Calculated properties

[GGA-PBEsol] 180° ferroelectric domain wall parallel to (100) in the polar orthorhombic (Pca2_1) phase of ZrO2, with the tetragonal pattern kept and the polar layers in register, strained across the polar axis by +3% along a and 0% along b (remark: not checked against measurements): wall energy = 186.6 mJ/m², DW motion barrier for a uniform one-step displacement of the whole wall, O confined to its cation tetrahedron = 86.5 mJ/m², ΔP across the domain wall with O confined to its cation tetrahedron = 95.3 μC cm⁻²
[r2SCAN+rVV10] 180° ferroelectric domain wall parallel to (010) in the polar orthorhombic (Pca2_1) phase of HfO2, with the tetragonal pattern kept and the polar layers in register, strained across the polar axis by -3% along a and 0% along b (remark: not checked against measurements): wall energy = 453.6 mJ/m², DW motion barrier for a uniform one-step displacement of the whole wall, O confined to its cation tetrahedron = 41.4 mJ/m², E_crit for rigid DW motion (0 K, O remaining in its cation tetrahedron) = 3.7 MV/cm, ΔP across the domain wall with O confined to its cation tetrahedron = 116.4 μC cm⁻², excess length normal to the domain wall = 5 pm